Calculated properties

At the r2SCAN level, GaAl2B2P4N in Imm2 (remark: doubtful) shows a hole effective mass (harmonic mean over directions) of 0.411 m_e.
At the rVV10 level, Te_Se in NbSn3S7Se in P3m1 (1 in 4) shows a density of states within about 0.4 eV of the Fermi energy of 0.236 states/eV per atom.
At the r2SCAN+SOC level, the (11-20) surface of BaLaAu4 in P6/mmm (9.5 Å film) shows a density of states within about 0.2 eV of the Fermi energy of 0.542 states/eV per atom.
According to HSE06, Cd_Ni in FePt2Ni in P4/mmm (1 in 8) has an energy of substitution of 0.59 eV.